When a chemically disordered alloy of MgxY1−xS (x = 0.5) (#225) is calculated with r²SCAN, the average Mg–S bond length is 2.64 angstrom and the average Y–S bond length is 2.76 angstrom. We ran r²SCAN on a chemically disordered alloy of CrxTi1−xB2 (x = 0.75) (#191) and found that its average Cr–B bond length is 2.32 angstrom and its average Ti–B bond length is 2.33 angstrom.